With hybrid DFT (HSE06), we obtain for interstitial H in amorphous InGaZnO4 of low density (5.53 g/cm³) (mean over 4 sites with 1 In + 1 Ga around the hydroxyl's O) (remark: a learned potential made the glass; not checked against measurements) a lowest single-step proton hopping barrier between O atoms, charge state +1 of 0.70 eV.